Crystal & Space group & System & Functional & Remark & Result \\
\hline
RuSi & #221 & Pd$_\text{Ru}$ & optB86b-vdW on r2SCAN geometries & not checked against measurements; may not be converged with the cell's size & dissolution energy of Pd with elemental bulk Pd and Ru as reference states 1.41 eV \\
Nb$_{2}$N & #162 & bound F–vacancy pair, with the vacancy on the Nb site,, F with 3 Nb and 3 N neighbors, incl. Nb vacancy formation, μ_F from HF with H$_{2}$ as product, μ_Nb from pure Nb & RPBE on rescaled r2SCAN geometries & not checked against measurements & heat of solution without zero-point correction 2.87 eV; ZPE-corrected solution energy (ZPE from r2SCAN) 2.82 eV \\
additional gold atom in the amorphous Si$_{3}$N$_{4}$ matrix & - & +1 charge state, Fermi level at the middle of the gap, averaged over supercells using the most stable site in each & r2SCAN meta-GGA & not checked against measurements; a learned potential made the glass; the guest binds to a flaw of the glass in some cells; the glass settled further in some cells & dissolution energy relative to bulk Au 2.32 eV; solution energy relative to a free gold atom -1.11 eV \\
Ti2AlC & P63/mmc & K on Al's site & r2SCAN meta-GGA & not checked against measurements & dissolution energy of K with elemental bulk K and Al as reference states 4.39 eV \\
Ti$_{5}$Si$_{3}$ & #193 & Zr$_\text{Si}$ & PBEsol on r2SCAN geometries & not checked against measurements & dissolution energy of Zr with elemental bulk Zr and Si as reference states 4.10 eV \\
HfC & #225 & Au$_\text{C}$, Δμ$_{i}$ ≤ 0 and vacancy E$_{f}$ ≥ 0 as the only bounds on the rich limits, no limits from other compounds & optB86b-vdW on r2SCAN geometries & not checked against measurements & dissolution energy of Au from bulk Au (Hf-rich) 3.03 eV; dissolution energy of Au from bulk Au (C-rich) 4.44 eV \\
an extra Mo atom in amorphous TeO2 & - & charge +5, Fermi level at mid-gap, mean over cells' lowest sites & r2SCAN+rVV10 on r2SCAN geometries & not checked against measurements; a learned potential made the glass & dissolution energy relative to bulk Mo -0.89 eV; solution energy relative to a free molybdenum atom -6.88 eV \\
NbSi2 & P6222 & Na on Si's site & RPBE on r2SCAN geometries & not checked against measurements & dissolution energy of Na with elemental bulk Na and Si as reference states 3.29 eV \\
additional palladium atom in the amorphous HfO$_{2}$ matrix & - & +1 charge state, Fermi level at the middle of the gap, averaged over supercells using the most stable site in each & r2SCAN+rVV10 on r2SCAN geometries & not checked against measurements; a learned potential made the glass; the glass settled further in some cells & dissolution energy relative to bulk Pd 1.73 eV; solution energy relative to a free palladium atom -2.71 eV \\
additional germanium atom in the amorphous ZrO$_{2}$ matrix & - & q = 0, average of the lowest-energy sites of the cells & DD-PBE0 on r2SCAN geometries & not checked against measurements; a learned potential made the glass; charge or spin leaves the guest in some cells & solution energy relative to a free germanium atom -1.20 eV \\
Mo$_{3}$Si & #223 & Y$_\text{Mo}$, Δμ$_{i}$ ≤ 0 and vacancy E$_{f}$ ≥ 0 as the only bounds on the rich limits, no limits from other compounds & optB86b-vdW on r2SCAN geometries & not checked against measurements & dissolution energy of Y from bulk Y (Mo-rich) 1.48 eV; dissolution energy of Y from bulk Y (Si-rich) 1.08 eV \\
Ta$_{4}$N$_{3}$ & #139 & Cr$_\text{Ta}$, ordered-vacancy NaCl-type structure, most stable of the symmetry-inequivalent sites & r2SCAN meta-GGA & not checked against measurements; the ideal crystal is unstable in this method & dissolution energy of Cr with elemental bulk Cr and Ta as reference states 0.95 eV \\
TiB$_{2}$ & #191 & Ge$_\text{Ti}$, Δμ$_{i}$ ≤ 0 and vacancy E$_{f}$ ≥ 0 as the only bounds on the rich limits, no limits from other compounds & optB86b-vdW on r2SCAN geometries & not checked against measurements; may not be converged with the cell's size & dissolution energy of Ge from bulk Ge (Ti-rich) 7.10 eV; dissolution energy of Ge from bulk Ge (B-rich) 3.81 eV \\
Ni2Si & Pnma & S trapped at a vacancy of Ni, the lowest of the inequivalent Ni sites, S next to 8 Ni, one Si atom moved from its own site to a site of Ni, including the vacancy's formation, S taken from S2 gas, removed Ni referred to the pure element & r2SCAN meta-GGA & not checked against measurements & heat of solution without zero-point correction 2.62 eV; zero-point-corrected energy of solution ΔE$_{sol}$ 2.66 eV \\
TiSi2 & Cmcm & V on Ti's site, rich limits set by the pure elements or spontaneous vacancies, ignoring other compounds & optB86b-vdW on r2SCAN geometries & not checked against measurements & dissolution energy of V from bulk V (Ti-rich) 0.94 eV; dissolution energy of V from bulk V (Si-rich) -0.76 eV \\
ZrB$_{2}$ & #191 & C$_\text{i}$, most favorable site, C 2-fold coordinated to B, μ_C referenced to CH$_{4}$ consumed and H$_{2}$ formed & r2SCAN meta-GGA & not checked against measurements & heat of solution without zero-point correction 5.83 eV; zero-point-corrected energy of solution ΔE$_{sol}$ 5.32 eV \\